PdPt15Zn4 (P4/mmm, No. 123) by r²SCAN -> average net Bader charge per Pd atom 0.19 e, average net Bader charge per Pt atom -0.23 e, average net Bader charge per Zn atom 0.82 e
YCu2Zn2 (I4/mmm, No. 139) by r²SCAN -> average net Bader charge per Y atom 1.74 e, average net Bader charge per Cu atom -0.75 e, average net Bader charge per Zn atom -0.12 e
Ce6PuO12 (R-3, No. 148) by r2SCAN+U -> average net Bader charge per Ce atom 2.25 e, average net Bader charge per Pu atom 2.42 e, average net Bader charge per O atom -1.32 e
C14H14Cl2N2O4 (P2_1, No. 4) by r2SCAN+rVV10 -> average net Bader charge per C atom 0.43 e, average net Bader charge per H atom 0.15 e, average net Bader charge per O atom -1.22 e, average net Bader charge per N atom -1.32 e, average net Bader charge per Cl atom -0.26 e
CaCuIn2 (Cmcm) by r²SCAN -> average net Bader charge per Ca atom 1.36 e, average net Bader charge per Cu atom -0.67 e, average net Bader charge per In atom -0.35 e
Na4AgF5 (Immm, No. 71) by r²SCAN -> average net Bader charge per Na atom 0.89 e, average net Bader charge per Ag atom 0.72 e, average net Bader charge per F atom -0.86 e
DyPdTl (P-62m, No. 189) by r²SCAN -> average net Bader charge per Dy atom 1.59 e, average net Bader charge per Pd atom -1.10 e, average net Bader charge per Tl atom -0.50 e
C15H15N3O2S (P-1, No. 2) by r2SCAN+rVV10 -> average net Bader charge per C atom 0.21 e, average net Bader charge per H atom 0.15 e, average net Bader charge per O atom -1.18 e, average net Bader charge per N atom -1.01 e, average net Bader charge per S atom -0.07 e
Zr3Zn2Ga4 (C2/m, No. 12) by r²SCAN -> average net Bader charge per Zr atom 1.33 e, average net Bader charge per Zn atom -0.48 e, average net Bader charge per Ga atom -0.76 e
K4TcO5 (I4, No. 79) by r²SCAN -> average net Bader charge per K atom 0.83 e, average net Bader charge per Tc atom 2.39 e, average net Bader charge per O atom -1.15 e
Ba3Pt8Cu (R3m, No. 160) by r²SCAN -> average net Bader charge per Ba atom 1.26 e, average net Bader charge per Pt atom -0.51 e, average net Bader charge per Cu atom 0.30 e
NiPdF6 (R-3) by r2SCAN+U -> average net Bader charge per Ni atom 1.57 e, average net Bader charge per Pd atom 1.92 e, average net Bader charge per F atom -0.58 e